Relaxed structures from a DFT study of an O vacancy near the interface of orthorhombic HfO2(100) on amorphous Al2O3

They can include metastable forms and reference structures, such as a clean host or a free molecule. Learned potentials proposed many of the starting structures, and made any amorphous part.

A periodic cell (Al54Hf50O180, charge +1, net moment 1 μB), relaxed in r2SCAN:
284
Lattice="11.2608 0 0 0.0512 11.2991 0 0 0 24.4026" pbc="T T T"
O 6.169 1.574 0.115
O 7.072 3.946 0.069
O 3.598 8.153 0.118
O 7.449 8.691 0.122
O 4.479 10.725 0.092
O 1.38 3.394 0.189
O 4.654 4.464 0.242
O 8.573 6.103 0.168
O 10.033 10.049 0.363
O 8.911 2.175 0.489
O 11.074 6.451 0.538
O 1.8 10.948 0.539
Hf 6.396 11.04 0.927
Hf 1.897 1.647 1.137
Hf 8.816 4.252 1.144
Hf 4.122 6.369 1.052
Hf 11.049 8.328 1.201
Hf 1.063 5.068 1.427
Hf 9.829 0.627 1.545
Hf 5.517 3.031 1.468
Hf 7.504 7.205 1.498
Hf 3.237 9.699 1.464
O 3.758 1.806 1.832
O 8.138 10.899 1.965
O 10.588 4.027 2.075
O 1.529 8.552 2.062
O 5.888 6.161 2.231
O 9.419 7.917 2.405
O 0.421 1.162 2.495
O 2.801 5.638 2.532
O 5.083 10.188 2.466
O 7.294 3.419 2.57
O 6.047 1.215 2.7
O 3.851 7.978 2.729
O 1.622 3.4 2.788
O 8.331 5.664 2.789
O 10.548 10.245 2.834
O 0.394 6.36 3.137
O 7.083 8.517 3.126
O 2.649 10.898 3.139
O 9.364 1.76 3.228
O 4.877 3.93 3.246
Hf 4.329 0.665 3.705
Hf 8.773 9.648 3.676
Hf 11.095 2.91 3.767
Hf 2.107 7.421 3.772
Hf 6.569 5.134 3.851
Hf 7.522 1.864 4.072
Hf 3.058 4.099 4.108
Hf 9.839 6.377 4.062
Hf 5.306 8.651 4.079
Hf 0.801 10.887 4.088
O 3.156 2.031 4.63
O 0.942 8.844 4.639
O 7.683 11.086 4.622
O 9.945 4.337 4.665
O 5.427 6.603 4.705
O 0.144 1.324 5.127
O 2.402 5.85 5.133
O 9.174 8.118 5.072
O 4.668 10.4 5.114
O 6.902 3.571 5.2
O 5.77 1.339 5.358
O 1.291 3.577 5.394
O 8.051 5.853 5.375
O 3.54 8.129 5.367
O 10.322 10.373 5.403
O 8.786 2.066 5.842
O 11.059 6.585 5.821
O 6.567 8.86 5.828
O 2.062 11.084 5.849
O 4.302 4.319 5.864
Hf 1.939 1.827 6.381
Hf 8.704 4.117 6.391
Hf 4.211 6.383 6.388
Hf 10.965 8.64 6.362
Hf 6.486 10.905 6.362
Hf 9.947 0.66 6.701
Hf 5.472 2.912 6.737
Hf 0.965 5.175 6.707
Hf 7.727 7.441 6.702
Hf 3.252 9.705 6.719
O 3.761 1.749 7.289
O 10.524 4.021 7.295
O 6.042 6.276 7.27
O 1.532 8.579 7.272
O 8.288 10.808 7.28
O 0.468 1.166 7.734
O 2.739 5.689 7.717
O 9.496 7.977 7.727
O 7.247 3.461 7.791
O 5.049 10.223 7.791
O 6.13 1.199 8.009
O 1.603 3.432 8.031
O 8.405 5.705 7.988
O 3.9 7.972 7.991
O 10.631 10.206 7.993
O 9.375 1.799 8.485
O 4.894 4.019 8.509
O 0.395 6.312 8.455
O 7.159 8.537 8.488
O 2.705 10.799 8.51
Hf 4.374 0.648 9.011
Hf 11.055 2.93 9.013
Hf 6.594 5.202 9.01
Hf 2.123 7.42 8.975
Hf 8.842 9.732 9.023
Hf 3.07 4.088 9.339
Hf 9.846 6.423 9.318
Hf 0.834 10.83 9.271
Hf 7.563 1.938 9.384
Hf 5.355 8.651 9.377
O 5.371 6.595 9.842
O 3.181 2.029 9.901
O 0.95 8.812 9.882
O 7.71 11.189 9.92
O 9.982 4.397 9.961
O 2.443 5.817 10.247
O 0.172 1.268 10.292
O 9.255 8.15 10.348
O 6.921 3.654 10.415
O 4.734 10.413 10.5
O 8.024 5.934 10.573
O 10.338 10.419 10.604
O 5.713 1.42 10.681
O 1.297 3.548 10.702
O 3.535 8.154 10.677
O 8.823 2.147 11.13
O 6.669 8.945 11.086
O 4.306 4.313 11.232
O 11.069 6.646 11.183
O 2.079 10.949 11.201
Hf 1.892 1.651 11.468
Hf 4.128 6.372 11.585
Hf 11.053 8.719 11.601
Hf 8.624 4.257 11.656
Hf 6.545 10.967 11.659
Hf 0.847 5.125 11.94
Hf 7.811 7.506 11.918
Hf 10.002 0.744 11.989
Hf 5.391 2.887 12.139
Hf 3.438 9.674 12.11
O 5.934 6.724 12.399
O 8.44 10.786 12.516
O 10.426 4.115 12.601
O 3.462 1.885 12.711
O 2.473 5.955 12.738
O 1.513 8.61 12.75
O 0.425 1.617 12.899
O 7.084 3.679 13.026
O 9.545 8.271 12.952
O 6.451 1.204 13.154
O 8.498 5.851 13.199
O 5.285 10.192 13.271
O 10.892 10.351 13.257
O 3.909 7.828 13.441
O 9.367 1.906 13.768
O 1.405 3.821 13.755
Al 10.875 2.948 13.867
Al 9.151 9.929 13.915
O 2.846 10.424 13.931
Al 5.711 7.525 14.028
O 7.446 8.061 13.955
Al 2.896 2.813 14.1
O 4.436 3.647 14.137
Al 2.234 7.127 14.052
Al 7.742 2.466 14.193
Al 1.181 9.848 14.186
Al 9.145 7.459 14.527
Al 6.314 0.212 14.68
Al 7.608 5.351 14.672
O 5.894 5.86 14.829
Al 4.213 9.842 14.997
O 7.872 10.56 15.083
Al 4.439 4.975 15.256
O 2.743 5.65 15.333
O 1.554 8.288 15.258
O 8.131 3.844 15.356
O 9.9 8.969 15.363
O 6.867 1.691 15.473
O 5.29 8.422 15.492
O 10.818 3.696 15.562
Al 1.248 4.341 15.59
O 0.776 10.923 15.633
O 2.121 2.487 15.655
O 8.667 6.37 15.782
O 5.032 11.232 15.773
Al 1.549 1.003 16.483
O 3.229 9.807 16.51
Al 10.972 9.82 16.552
Al 9.349 3.808 16.651
Al 8.206 10.179 16.803
Al 2.206 8.514 16.934
O 4.395 4.713 17.001
Al 6.083 8.05 17.037
Al 7.28 1.875 17.126
O 9.03 2.178 17.307
O 1.238 4.992 17.303
O 7.815 8.521 17.256
O 9.785 10.755 17.4
Al 4.312 10.926 17.446
O 6.545 6.362 17.495
Al 2.943 5.55 17.589
Al 8.488 6.739 17.64
O 7.254 0.165 17.662
O 2.766 0.679 17.727
O 3.108 7.274 17.749
O 0.405 1.385 17.762
O 0.723 9.057 17.78
O 6.438 3.113 17.899
Al 5.911 4.736 17.941
O 5.306 9.34 17.918
O 8.968 4.938 17.975
O 10.271 7.048 18.219
Al 10.01 1.051 18.303
Al 0.202 5.754 18.562
O 5.028 0.274 18.952
Al 1.635 1.078 19.121
Al 11.28 8.236 19.263
Al 6.871 0.053 19.376
O 3.139 5.311 19.379
O 1.21 6.919 19.445
Al 4.978 9.159 19.603
O 1.686 2.82 19.741
O 5.821 4.851 19.696
O 7.948 6.726 19.699
O 10.17 2.091 19.804
O 10.81 4.705 19.808
Al 3.044 7.193 19.788
O 3.196 9.136 19.819
O 8.806 0.157 19.867
O 4.967 7.426 19.88
O 0.525 11.113 19.912
Al 9.005 5.073 19.96
O 9.77 8.823 20.106
O 6.798 1.543 20.348
O 4.439 2.776 20.339
O 8.075 3.65 20.334
Al 3.061 3.833 20.283
Al 6.272 6.384 20.323
O 6.403 9.96 20.327
O 2.749 0.51 20.433
Al 4.43 1.031 20.408
Al 0.096 3.172 20.419
Al 6.253 3.301 20.491
Al 8.574 1.938 20.623
Al 10.228 10.5 20.62
Al 2.032 10.182 20.706
O 0.799 8.881 20.937
Al 8.847 7.638 21.122
O 9.259 5.947 21.575
O 3.003 7.15 21.801
O 4.968 0.281 21.942
O 2.529 4.269 21.96
O 7.701 8.669 22.029
O 0.225 2.749 22.13
O 6.377 6.211 22.068
Al 6.298 10.259 22.075
O 6.199 3.46 22.297
O 8.709 2.016 22.394
O 0.454 6.309 22.439
Al 0.266 8.067 22.389
O 2.739 10.074 22.396
O 10.251 10.535 22.372
O 5.255 8.865 22.525
Al 2.115 5.873 22.646
Al 3.555 8.531 22.794
Al 1.788 2.972 22.93
O 9.819 7.957 22.897
Al 3.626 0.137 23.096
Al 6.535 7.745 23.089
Al 10.005 5.979 23.285
O 2.721 1.592 23.408
Al 7.278 2.453 23.408
Al 10.142 2.461 23.402
Al 6.01 4.94 23.389
Al 8.803 9.551 23.381
O 7.399 10.847 23.363
O 9.983 4.209 23.78
O 0.813 8.903 23.808
Al 0.254 10.649 23.785
O 11.101 1.103 24.225
O 5.876 6.659 24.32
O 2.405 5.826 24.373

A periodic cell (Al54Hf50O180, charge +2), relaxed in r2SCAN:
284
Lattice="11.2608 0 0 0.0512 11.2991 0 0 0 24.4026" pbc="T T T"
O 6.165 1.581 0.105
O 7.072 3.957 0.071
O 3.605 8.161 0.114
O 7.458 8.697 0.113
O 4.486 10.729 0.086
O 1.383 3.404 0.19
O 4.654 4.472 0.237
O 8.576 6.114 0.156
O 10.039 10.06 0.354
O 8.905 2.18 0.475
O 11.073 6.466 0.53
O 1.803 10.958 0.54
Hf 6.396 11.049 0.928
Hf 1.895 1.657 1.14
Hf 8.817 4.26 1.138
Hf 4.122 6.375 1.051
Hf 11.049 8.344 1.203
Hf 1.058 5.074 1.423
Hf 9.828 0.631 1.539
Hf 5.512 3.033 1.46
Hf 7.506 7.21 1.492
Hf 3.237 9.704 1.458
O 3.759 1.802 1.831
O 8.142 10.896 1.962
O 10.586 4.026 2.071
O 1.53 8.553 2.065
O 5.889 6.164 2.224
O 9.418 7.914 2.401
O 0.419 1.155 2.492
O 2.798 5.635 2.528
O 5.082 10.184 2.46
O 7.291 3.416 2.562
O 6.048 1.207 2.684
O 3.848 7.973 2.722
O 1.62 3.391 2.776
O 8.33 5.662 2.777
O 10.552 10.233 2.821
O 0.39 6.353 3.136
O 7.082 8.514 3.122
O 2.648 10.889 3.139
O 9.361 1.757 3.218
O 4.873 3.926 3.239
Hf 4.33 0.654 3.696
Hf 8.776 9.64 3.67
Hf 11.095 2.9 3.759
Hf 6.566 5.124 3.837
Hf 2.105 7.412 3.766
Hf 7.518 1.853 4.057
Hf 3.052 4.088 4.098
Hf 9.835 6.364 4.055
Hf 5.303 8.635 4.07
Hf 0.802 10.871 4.08
O 3.15 2.019 4.622
O 0.935 8.825 4.646
O 7.682 11.073 4.617
O 9.938 4.325 4.659
O 5.415 6.585 4.7
O 0.138 1.305 5.115
O 2.392 5.835 5.13
O 9.167 8.101 5.072
O 4.663 10.38 5.106
O 6.894 3.556 5.187
O 5.761 1.321 5.333
O 1.278 3.563 5.378
O 8.039 5.836 5.364
O 3.528 8.11 5.364
O 10.311 10.352 5.391
O 8.777 2.046 5.831
O 11.048 6.568 5.826
O 6.562 8.836 5.822
O 2.056 11.06 5.844
O 4.289 4.3 5.859
Hf 6.478 10.883 6.343
Hf 1.931 1.805 6.363
Hf 8.694 4.098 6.376
Hf 4.197 6.363 6.377
Hf 10.951 8.621 6.356
Hf 9.929 0.633 6.686
Hf 5.461 2.885 6.711
Hf 0.954 5.153 6.695
Hf 7.719 7.419 6.689
Hf 3.246 9.681 6.711
O 3.757 1.709 7.276
O 10.516 3.995 7.287
O 6.029 6.262 7.266
O 1.511 8.57 7.296
O 8.273 10.772 7.28
O 0.453 1.133 7.714
O 2.724 5.666 7.714
O 9.483 7.952 7.739
O 7.232 3.435 7.771
O 5.046 10.182 7.78
O 6.13 1.164 7.975
O 1.605 3.391 7.995
O 8.404 5.67 7.973
O 3.883 7.944 7.988
O 10.605 10.175 7.991
O 9.36 1.775 8.468
O 4.888 3.981 8.493
O 0.378 6.284 8.466
O 7.145 8.486 8.492
O 2.696 10.766 8.506
Hf 4.382 0.598 8.98
Hf 11.05 2.891 8.973
Hf 6.575 5.178 8.984
Hf 2.106 7.388 8.969
Hf 8.812 9.703 9.027
Hf 0.822 10.767 9.246
Hf 3.07 4.037 9.305
Hf 9.818 6.42 9.309
Hf 7.542 1.904 9.356
Hf 5.346 8.579 9.379
O 5.298 6.521 9.845
O 3.203 1.987 9.884
O 0.914 8.762 9.914
O 7.695 11.16 9.918
O 10.046 4.405 9.986
O 2.397 5.748 10.236
O 0.172 1.214 10.254
O 6.907 3.626 10.379
O 9.24 8.135 10.396
O 7.995 5.928 10.524
O 4.717 10.345 10.482
O 5.717 1.369 10.639
O 1.29 3.464 10.618
O 10.317 10.398 10.609
O 3.487 8.08 10.672
O 8.853 2.15 11.084
O 6.699 8.888 11.074
O 11.001 6.636 11.238
O 2.069 10.893 11.187
O 4.248 4.251 11.26
Hf 1.909 1.583 11.418
Hf 8.577 4.235 11.607
Hf 4.056 6.289 11.593
Hf 11.001 8.7 11.618
Hf 6.505 10.888 11.645
Hf 0.78 5.032 11.777
Hf 10.025 0.776 11.917
Hf 7.81 7.437 11.963
Hf 5.369 2.779 12.134
Hf 3.407 9.595 12.082
O 5.876 6.734 12.36
O 8.439 10.875 12.514
O 10.398 4.154 12.62
O 3.414 1.861 12.713
O 2.213 6.015 12.709
O 0.438 1.663 12.838
O 1.446 8.577 12.8
O 7.099 3.463 12.952
O 6.152 1.02 13.128
O 8.346 5.719 13.081
O 9.496 8.322 13.11
O 5.205 9.922 13.196
O 10.927 10.414 13.247
O 3.858 7.685 13.419
O 9.429 1.917 13.809
O 1.375 3.848 13.76
Al 10.915 2.982 13.85
Al 9.249 10.129 13.898
O 2.84 10.379 13.913
Al 5.617 7.515 13.991
O 7.359 7.925 14.04
Al 2.867 2.839 14.053
O 4.406 3.653 14.127
Al 2.281 7.137 14.065
Al 1.178 9.845 14.191
Al 7.895 2.621 14.27
Al 6.364 0.287 14.718
Al 7.636 5.535 14.697
O 5.87 5.855 14.822
Al 8.965 7.83 14.798
Al 4.231 9.864 14.96
O 7.884 10.576 15.062
Al 4.417 4.975 15.249
O 2.694 5.64 15.28
O 1.514 8.233 15.273
O 6.961 1.756 15.424
O 8.163 3.997 15.359
O 9.926 9.189 15.446
O 5.22 8.399 15.478
O 10.844 3.767 15.567
O 0.821 10.971 15.629
O 2.142 2.521 15.654
Al 1.309 4.261 15.661
O 5.066 11.241 15.749
O 8.8 6.444 15.781
Al 1.593 1.035 16.488
O 3.232 9.831 16.481
Al 11.034 9.961 16.636
Al 9.381 3.889 16.656
Al 8.256 10.237 16.797
Al 2.223 8.528 16.931
O 4.38 4.762 17.001
Al 6.079 8.07 16.993
Al 7.313 1.922 17.111
O 7.84 8.551 17.142
O 9.058 2.246 17.282
O 1.268 5 17.333
Al 4.329 10.933 17.433
O 6.59 6.394 17.45
O 9.802 10.845 17.454
O 7.271 0.212 17.636
O 2.798 0.705 17.724
Al 2.955 5.578 17.659
Al 8.516 6.774 17.69
O 3.132 7.298 17.744
O 0.438 1.426 17.754
O 6.442 3.167 17.813
O 0.765 9.115 17.803
Al 5.921 4.781 17.914
O 5.335 9.36 17.898
O 9.002 4.989 17.988
O 10.304 7.097 18.22
Al 10.038 1.14 18.308
Al 0.219 5.788 18.578
O 5.047 0.288 18.936
Al 1.664 1.11 19.128
Al 0.052 8.277 19.28
Al 6.89 0.089 19.364
O 3.167 5.346 19.424
O 1.241 6.951 19.439
Al 5.004 9.19 19.591
O 1.701 2.852 19.74
O 5.853 4.884 19.667
O 7.969 6.771 19.677
O 10.178 2.144 19.802
O 10.829 4.74 19.821
Al 3.069 7.232 19.825
O 3.222 9.167 19.816
O 8.806 0.204 19.879
O 4.992 7.455 19.867
O 0.543 11.155 19.914
Al 9.024 5.1 19.978
O 9.788 8.866 20.098
O 6.795 1.59 20.315
O 4.457 2.806 20.331
O 8.082 3.682 20.326
Al 3.074 3.855 20.305
Al 6.293 6.413 20.322
O 6.432 9.989 20.31
O 2.78 0.538 20.426
Al 4.466 1.057 20.4
Al 0.117 3.207 20.432
Al 6.26 3.343 20.504
Al 8.576 1.971 20.624
Al 10.237 10.546 20.619
Al 2.056 10.214 20.709
O 0.824 8.906 20.934
Al 8.872 7.679 21.129
O 9.26 5.979 21.572
O 3.015 7.174 21.801
O 4.994 0.298 21.932
O 2.535 4.288 21.971
O 7.705 8.694 22.02
O 0.239 2.761 22.132
O 6.393 6.226 22.06
Al 6.322 10.269 22.067
O 6.21 3.479 22.299
O 8.715 2.038 22.387
O 0.46 6.333 22.427
Al 0.28 8.092 22.388
O 2.756 10.099 22.394
O 10.27 10.561 22.368
O 5.268 8.88 22.512
Al 2.12 5.896 22.65
Al 3.57 8.557 22.798
Al 1.8 2.986 22.938
O 9.828 7.985 22.877
Al 3.652 0.16 23.091
Al 6.544 7.759 23.087
Al 10.013 5.996 23.289
O 2.736 1.606 23.407
Al 7.292 2.463 23.419
Al 10.15 2.473 23.401
Al 6.016 4.956 23.394
Al 8.81 9.572 23.382
O 7.413 10.863 23.361
O 9.99 4.222 23.773
O 0.824 8.918 23.808
Al 0.268 10.666 23.785
O 11.107 1.119 24.227
O 5.875 6.669 24.31
O 2.403 5.84 24.374

A periodic cell (Al54Hf50O180), relaxed in r2SCAN:
284
Lattice="11.2608 0 0 0.0512 11.2991 0 0 0 24.4026" pbc="T T T"
O 7.086 3.951 0.026
O 6.17 1.588 0.089
O 3.605 8.158 0.113
O 7.464 8.695 0.131
O 4.492 10.739 0.096
O 1.377 3.41 0.157
O 4.666 4.471 0.236
O 8.581 6.107 0.156
O 10.05 10.055 0.372
O 8.962 2.18 0.511
O 11.083 6.461 0.532
O 1.819 10.959 0.538
Hf 6.408 11.055 0.935
Hf 1.9 1.67 1.123
Hf 8.825 4.242 1.134
Hf 4.127 6.374 1.054
Hf 11.061 8.335 1.215
Hf 1.067 5.069 1.415
Hf 9.846 0.623 1.548
Hf 5.518 3.03 1.458
Hf 7.518 7.197 1.502
Hf 3.251 9.7 1.463
O 3.764 1.8 1.817
O 8.152 10.898 1.971
O 10.598 4.026 2.072
O 1.546 8.546 2.067
O 5.905 6.141 2.221
O 9.429 7.901 2.404
O 0.439 1.143 2.488
O 7.302 3.4 2.543
O 2.808 5.622 2.519
O 5.1 10.171 2.46
O 6.053 1.201 2.681
O 3.866 7.959 2.718
O 1.636 3.38 2.762
O 8.344 5.645 2.778
O 10.565 10.219 2.836
O 0.406 6.347 3.131
O 7.098 8.5 3.126
O 2.666 10.868 3.148
O 9.382 1.746 3.231
O 4.885 3.913 3.234
Hf 4.346 0.633 3.709
Hf 8.793 9.621 3.688
Hf 11.117 2.883 3.763
Hf 6.584 5.106 3.846
Hf 2.124 7.397 3.774
Hf 7.536 1.828 4.064
Hf 3.068 4.068 4.104
Hf 9.854 6.339 4.064
Hf 5.32 8.618 4.083
Hf 0.82 10.851 4.095
O 3.167 1.998 4.622
O 0.951 8.807 4.647
O 7.696 11.054 4.624
O 9.964 4.303 4.659
O 5.431 6.569 4.692
O 0.155 1.286 5.119
O 2.411 5.813 5.12
O 9.187 8.078 5.075
O 4.679 10.361 5.11
O 6.915 3.527 5.172
O 5.78 1.293 5.343
O 1.305 3.536 5.379
O 8.063 5.807 5.357
O 3.547 8.09 5.359
O 10.328 10.329 5.404
O 8.793 2.014 5.834
O 4.315 4.273 5.85
O 11.068 6.541 5.823
O 6.584 8.816 5.819
O 2.074 11.04 5.847
Hf 1.948 1.783 6.384
Hf 8.716 4.068 6.391
Hf 4.216 6.339 6.389
Hf 10.97 8.597 6.378
Hf 6.491 10.859 6.371
Hf 9.946 0.609 6.709
Hf 5.48 2.857 6.73
Hf 0.967 5.121 6.712
Hf 7.743 7.389 6.7
Hf 3.259 9.654 6.732
O 6.059 6.22 7.245
O 3.771 1.686 7.287
O 10.539 3.948 7.289
O 1.533 8.529 7.286
O 8.29 10.755 7.297
O 0.474 1.104 7.723
O 2.744 5.633 7.7
O 9.513 7.917 7.747
O 7.254 3.396 7.752
O 5.058 10.156 7.784
O 6.138 1.133 8.003
O 1.619 3.362 8.018
O 8.432 5.637 7.959
O 3.902 7.909 7.973
O 10.628 10.149 8
O 9.383 1.736 8.484
O 4.906 3.946 8.484
O 0.401 6.244 8.453
O 7.172 8.457 8.461
O 2.705 10.739 8.505
Hf 4.388 0.57 9.022
Hf 11.076 2.841 9.019
Hf 6.615 5.129 8.987
Hf 2.128 7.354 8.985
Hf 8.84 9.669 9.052
Hf 3.099 3.991 9.336
Hf 9.855 6.359 9.332
Hf 0.834 10.764 9.286
Hf 7.58 1.836 9.403
Hf 5.384 8.539 9.384
O 5.346 6.488 9.809
O 3.191 1.946 9.914
O 0.941 8.753 9.908
O 10.029 4.325 9.976
O 7.697 11.105 9.951
O 2.438 5.713 10.222
O 0.187 1.188 10.291
O 6.972 3.573 10.34
O 9.274 8.086 10.4
O 8.032 5.856 10.511
O 4.739 10.303 10.485
O 3.518 8.034 10.63
O 10.276 10.381 10.602
O 5.721 1.33 10.677
O 1.307 3.453 10.675
O 6.742 8.843 11.008
O 8.836 2.012 11.16
O 4.331 4.228 11.202
O 11.072 6.579 11.17
O 2.103 10.882 11.176
Hf 1.876 1.557 11.493
Hf 8.588 4.144 11.628
Hf 4.106 6.257 11.589
Hf 11.019 8.705 11.636
Hf 6.519 10.814 11.68
Hf 0.806 5.022 11.849
Hf 7.875 7.382 11.945
Hf 3.403 9.531 12.068
Hf 9.976 0.614 12.15
Hf 5.322 2.732 12.174
O 5.904 6.777 12.317
O 10.404 4.102 12.625
O 3.392 1.992 12.725
O 2.334 5.943 12.701
O 8.415 10.609 12.675
O 1.516 8.507 12.755
O 0.41 1.648 12.911
O 7.077 3.39 12.939
O 8.3 5.671 13.07
O 9.697 8.017 13.13
O 11.068 10.313 13.084
O 6.111 0.93 13.17
O 5.215 9.796 13.159
O 3.854 7.704 13.367
O 7.387 8.208 13.812
O 9.392 1.953 13.891
Al 10.925 2.976 13.933
O 1.33 3.935 13.89
Al 5.639 7.767 13.862
O 2.863 10.409 13.863
Al 2.226 7.193 13.994
Al 2.853 2.935 14.143
O 4.382 3.82 14.092
Al 8.695 9.437 14.069
Al 1.19 9.89 14.16
Al 7.884 2.725 14.338
Al 7.661 5.741 14.717
Al 6.39 0.327 14.795
O 5.908 6.077 14.776
Al 10.264 7.241 14.791
Al 4.21 9.938 14.968
Al 4.447 5.178 15.167
O 1.565 8.368 15.238
O 7.773 10.51 15.229
O 2.736 5.877 15.302
O 8.039 4.136 15.399
Al 0.851 5.083 15.366
O 10.017 9.002 15.394
O 6.957 1.813 15.469
O 2.318 2.096 15.486
O 5.247 8.505 15.451
O 10.739 3.862 15.569
O 0.766 10.942 15.604
O 8.861 6.599 15.733
O 5.058 11.297 15.776
Al 1.645 0.915 16.47
O 3.21 9.918 16.474
Al 9.311 3.992 16.642
Al 10.964 9.94 16.568
O 4.397 4.87 16.915
Al 2.199 8.612 16.91
Al 8.173 10.273 16.931
Al 6.076 8.122 16.969
Al 7.272 1.989 17.164
O 1.151 5.232 17.2
O 9.019 2.333 17.258
O 7.807 8.609 17.315
O 6.593 6.442 17.413
O 9.77 10.874 17.432
Al 2.895 5.654 17.462
Al 4.32 10.971 17.456
Al 8.509 6.872 17.636
O 7.251 0.299 17.731
O 0.463 1.411 17.713
O 3.084 7.373 17.746
O 2.781 0.663 17.819
O 0.722 9.152 17.784
O 6.385 3.206 17.904
Al 5.886 4.849 17.886
O 5.3 9.392 17.887
O 8.931 5.072 17.982
Al 10.065 1.22 18.174
O 10.274 7.152 18.235
Al 0.199 5.851 18.574
O 5.019 0.27 19
Al 1.633 1.111 19.137
O 3.087 5.35 19.279
Al 11.294 8.333 19.281
Al 6.864 0.106 19.447
O 1.2 6.995 19.472
Al 4.962 9.233 19.579
O 10.128 2.113 19.746
O 1.646 2.862 19.711
O 5.806 4.949 19.651
O 7.932 6.808 19.708
Al 3.037 7.245 19.74
O 10.79 4.741 19.766
O 3.186 9.202 19.813
Al 8.981 5.141 19.942
O 4.951 7.49 19.85
O 0.515 11.167 19.94
O 8.704 0.176 20.029
O 9.775 8.892 20.12
Al 3.022 3.889 20.218
O 6.746 1.631 20.346
O 4.41 2.838 20.286
O 8.063 3.701 20.303
Al 6.259 6.465 20.322
O 6.399 9.972 20.336
Al 4.421 1.09 20.427
Al 0.059 3.203 20.389
Al 6.221 3.384 20.43
O 2.734 0.581 20.494
Al 8.538 1.975 20.621
Al 10.2 10.576 20.644
Al 2.034 10.236 20.729
O 0.809 8.933 20.959
Al 8.854 7.69 21.124
O 9.261 5.988 21.559
O 3.011 7.169 21.787
O 2.503 4.292 21.917
O 4.984 0.316 21.95
O 7.705 8.705 22.041
O 0.2 2.754 22.097
O 6.373 6.253 22.06
Al 6.309 10.27 22.085
O 6.154 3.52 22.251
O 8.68 2.069 22.392
O 0.456 6.333 22.43
Al 0.274 8.092 22.392
O 2.756 10.093 22.408
O 10.261 10.564 22.396
O 5.263 8.884 22.541
Al 2.119 5.893 22.631
Al 3.563 8.543 22.791
Al 1.775 2.981 22.892
O 9.825 7.982 22.891
Al 3.639 0.158 23.103
Al 6.546 7.77 23.103
Al 7.209 2.489 23.34
Al 10.009 5.996 23.28
O 2.725 1.615 23.395
Al 10.133 2.469 23.406
Al 6.008 4.974 23.382
Al 8.815 9.572 23.392
O 7.408 10.861 23.377
O 9.995 4.223 23.766
O 0.825 8.911 23.817
Al 0.273 10.659 23.792
O 11.123 1.115 24.215
O 5.882 6.67 24.318
O 2.417 5.833 24.358
